First-principles data

| Compound | Symmetry | System | Functional | Electronic DOS in a window of about ±0.2 eV centered on the Fermi energy [states/eV per atom] | E_strain [meV atom⁻¹] | Average in-plane stress (tensile positive) [GPa] |
|---|---|---|---|---|---|---|
| Ra2LaMoO6 (radium lanthanum molybdenum oxide) | Fm-3m, cubic | -1% (001) biaxial strain | HSE06 | 0.320 | 2.975 | -3.027 |